Within RPBE on rescaled r2SCAN geometries, the bound vacancy–iodine pair in cubic Mo (molybdenum) [Im-3m, No. 229] (exposed to HI and H2 at 1 bar each, equilibrium vacancy population, compound formation suppressed) (remark: not checked against measurements) is found to have a log10 of the iodine solubility (atoms per host atom) at 100 °C of -56.0, a log10 of the iodine solubility (atoms per host atom) at 400 °C of -33.4 and a log10 of the iodine solubility (atoms per host atom) at 800 °C of -22.9.
I trapped at a vacancy in Ni [Fm-3m] (ferromagnetic, vacancies in equilibrium, under 1 bar each of HI and H2, if no compound forms) was studied in RPBE (remark: not checked against measurements), where its log10 of the iodine solubility (atoms per host atom) at 100 °C equals -43.1, its log10 of the iodine solubility (atoms per host atom) at 400 °C equals -26.2 and its log10 of the iodine solubility (atoms per host atom) at 800 °C equals -18.2.
Within r²SCAN, interstitial I in CoSi [P213] (I takes a site of Si and pushes that atom out, under 1 bar of I2, if no compound forms) (remark: not checked against measurements; the small cell strains the interstitial, raising its energy) is found to have a log10 of the iodine solubility (atoms per host atom) at 100 °C of -171.3, a log10 of the iodine solubility (atoms per host atom) at 400 °C of -97.2 and a log10 of the iodine solubility (atoms per host atom) at 800 °C of -62.7.
An iodine interstitial defect (I_i) in tetragonal TiAl3 (titanium trialuminide) [I4/mmm, No. 139] (I on the Al site with the host atom pushed off it, p(I2) = 1 bar, assuming no compound formation) was studied in r2SCAN+rVV10 on rescaled r2SCAN geometries (remark: not checked against measurements; the lowest interstitial has a host atom off its site, which may take a high barrier to reach; a lower, broken-up form of the interstitial isn't counted), where its log10 of the iodine solubility (atoms per host atom) at 100 °C equals -71.6, its log10 of the iodine solubility (atoms per host atom) at 400 °C equals -41.9 and its log10 of the iodine solubility (atoms per host atom) at 800 °C equals -28.0.